Simulation summary

Within ωB97X-D3(BJ), the In(CH3O)2(CH3) + CH3OH → In(CH3O)3 + CH4 TS (protolysis, gas phase) (on the singlet potential energy surface) is found to have a distance between the In and C atoms of the bond being broken of 2.37 Å, a Mayer bond order (MBO) of the In–C bond being broken of 0.57, a distance between the H and O atoms of the bond being broken of 1.27 Å, a Mayer bond order (MBO) of the H–O bond being broken of 0.39, a d(In–O) of the forming bond of 2.13 Å and a Mayer bond order between the bond-forming In and O atoms of 0.51.